Calculated properties

interface-adjacent O vacancy for o-Hf0.5Zr0.5O2(100) on a-SiO2, in orthorhombic Hf0.5Zr0.5O2, 3.0 Å from interface 1, at a mixed 2Hf/2Zr coordinated site / HISS (remark: one site in one model; the same calculation in HSE06 missed its lab check) / ε(+1/0) − E_VBM (orthorhombic Hf0.5Zr0.5O2): 4.85 eV / ε(0/-1) − E_VBM (orthorhombic Hf0.5Zr0.5O2): 5.81 eV / ε(-1/-2) − E_VBM (orthorhombic Hf0.5Zr0.5O2): 6.08 eV